Calculated properties

PBEsol+D3(BJ) run on tiemannite (HgSe) finished: calculated occupied-unoccupied gap = 0.000 eV
r²SCAN run on La₄PdAg₃ [Pmm2], neutral vacant silver site (Va_{Ag}) (site 3 of 3), 32-atom simulation cell, with respect to the elemental phases finished: E_f = 1.2 eV
GGA-PBEsol run on Au3In2Sn [P21/m], (010) surface, 7.7 Å film (remark: doubtful) finished: mean density of states in a window of roughly ±0.2 eV centred on EF = 0.428 states/eV per atom
DSH run on CoAsS [P2₁3] finished: median of the energy distribution of optical transitions = 4.303 eV
GGA-PBEsol run on TiS [P6̄m2], substitutional manganese impurity at the titanium site (Mn_{Ti}), substituted fraction x = 1/18 finished: mean density of states in a window of roughly ±0.4 eV centred on EF = 0.362 states/eV per atom, near-EF spin polarization = 13.62 %, net spin magnetic moment per cell = 2.626 μ_B, maximum local spin moment = 2.905 μ_B
HSE run on Ta2W3 [P4/mmm], (101) surface, 12.5 Å film finished: work function φ = 3.7 eV
MACE-MPA-0 (machine-learned potential) run on Ti₈CoNi₃ [C2/m] finished: Hill shear modulus = 49.87 GPa, Young's modulus (Voigt–Reuss–Hill average) = 134.2 GPa, highest zone-center phonon frequency of the computed cell = 301.7 cm^-1, energy relative to the composition-weighted average of Ti₂Co and Ti₂Ni in their I4/mmm forms = 6.033 meV atom⁻¹, ν_VRH = 0.346, polycrystalline longitudinal sound velocity = 6.026 km s⁻¹
r2SCAN+D3(BJ)-ATM run on Mg2CdZnS4 [I-42m], Ga substituting for Cd, 1 in 4 finished: substitution energy E_sub = 1.4 eV
r²SCAN run on Cr2GaC MAX phase [P63/mmc], As substituting for Ga, 1 in 8 finished: mean density of states in a window of roughly ±0.4 eV centred on EF = 0.566 states/eV per atom, near-EF spin polarization = 16.97 %, net spin magnetic moment per cell = 21.13 μ_B, maximum local spin moment = 2.019 μ_B
BLYP run on ordered Ga₀.₃₇₅Al₀.₆₂₅P₀.₆₂₅As₀.₃₇₅ [Cm], substitutional silicon impurity at the gallium site (Si_{Ga}) (site 3 of 3), substituted fraction x = 1/6 finished: calculated widest band gap in the vicinity of the Fermi level = 1.366 eV, calculated occupied-unoccupied gap = 0.000 eV
GGA-PBEsol run on YRh₂PdGa₄ [R3̄m], (112̄0) slab, 10.5 Å thin film finished: E_surf = 1.5 J/m²
HSEsol run on Tl2HSBr [P21/m], (100) surface, 12.0 Å film finished: calculated energy gap = 2.7 eV
GGA-PBEsol run on wurtz-stannite Cu₂MnSiSe₄, substitutional palladium impurity at the copper site (Pd_{Cu}), substituted fraction x = 1/8 (remark: doubtful) finished: calculated widest band gap in the vicinity of the Fermi level = 0.419 eV
r²SCAN run on Pb2SSe [P4/nmm], neutral Se vacancy, 32-atom cell, from the pure elements finished: E_f = 2.4 eV
r²SCAN run on theta-MnN, substitutional cadmium impurity at the manganese site (Cd_{Mn}), substituted fraction x = 1/16 (remark: doubtful) finished: substitution energy E_sub = 3.1 eV
WC run on ScSeS [P2₁], (1 0 0) slab, 7.4 Å thin film (remark: doubtful: it includes the strain energy of another functional's geometry) finished: E_surf = 0.7 J/m²
DFT-LDA run on Hf₂ZrS₄Se₂ [Cm], 2D slab, number of layers: 1 finished: electron affinity = 5.4 eV
rVV10 run on ordered Ga₀.₅Al₀.₅Se₀.₈₇₅S₀.₁₂₅ [P3m1], neutral vacant gallium site (Va_{Ga}) (site 4 of 4), 48-atom simulation cell, with respect to the elemental phases finished: E_f = 1.7 eV
v2-sregTM run on CeCr₂CSi₂ [P4/mmm], neutral carbon-on-silicon antisite (C_{Si}), 24-atom supercell finished: mean density of states in a window of roughly ±0.4 eV centred on EF = 1.167 states/eV per atom
PET-OMat-S (machine-learned potential) run on Mg3HgTeSe3 [R3m] finished: shear sound speed (polycrystalline) = 1.792 km s⁻¹, Debye temperature ΘD from the average sound velocity = 193.8 K
GGA-PBEsol run on MnFe2Si [Fm-3m], Cr substituting for Fe, 1 in 16 (remark: doubtful) finished: mean density of states in a window of roughly ±0.4 eV centred on EF = 0.760 states/eV per atom, near-EF spin polarization = 80.55 %, net spin magnetic moment per cell = 22.01 μ_B, maximum local spin moment = 2.405 μ_B
HSE06+D3(BJ) run on Pd₂GeO₆ [C2/m], 2D slab, 2 layers thick finished: calculated smallest valence-to-conduction band gap at the same k-point = 3.312 eV
GGA-PBEsol run on Sr₄Bi₂O [I4/mmm] finished: mh* (harmonic average over directions) = 0.177 mₑ
GGA-PBEsol run on CePd2Al2In6 [C2/m] finished: average bond length from Al to its 7 closest atoms = 2.848 Å, average bond length from In to its 7 closest atoms = 2.933 Å